Task: estimate the optB88-vdW result for In2GaAl3P6 [P-4m2] ((110) plane strained biaxially by -3%).
Answer: hole conductivity effective mass (directional harmonic mean) 0.266 m_0

Q: What does Stillinger-Weber (force field) give for Cd6S3Se2Te [Cm] (-1% uniaxial deformation along [100])?
A: The strain energy is 0.687 meV atom⁻¹ and the uniaxial stress (tension positive) is -0.829 GPa.

Q: What does LDA give for ZrPCl [P3m1]?
A: The E_f is -1.24 eV per atom.

Task: estimate the LDA result for Fe4C [Pm-3m] (remark: doubtful).
Answer: net magnetic moment μ 0.97 μB per atom

Q: What does GGA-PBEsol give for HfWN2 [P-6m2] (P = 7.5 GPa) (remark: doubtful)?
A: The lattice parameter c is 5.614 angstrom and the average Hf-site bond length (6 nearest neighbors) is 2.270 angstrom.

Task: estimate the r²SCAN+D3(BJ) result for ZrSnS2Se2 [Cm] ((100) plane strained biaxially by +2.4%).
Answer: near-Fermi-level density of states (DOS, window half-width ≈ 0.2 eV) 0.092 states/eV per atom, strain energy 10.97 meV atom⁻¹ and ⟨σ_∥⟩ (tension positive) 2.872 GPa

Q: What does GGA-PBE give for In2Al2BN5 [R3m]?
A: The hole conductivity effective mass (directional harmonic mean) is 0.440 m_0.

Q: What does HSE06@PBE give for HfZr2O6 [I4/mmm] (at 1.5 GPa)?
A: The computed smallest direct gap is 5.509 eV.